[DFT-r2SCAN] ZrP [R3m], Sb substituting for P (site 2 of 2), 1 in 14: lattice parameter a = 3.711 Å, unit-cell parameter c = 19.31 Å, average distance from the dopant site to its 6 nearest neighbors = 2.778 Å, change in average atomic volume = 2.560 %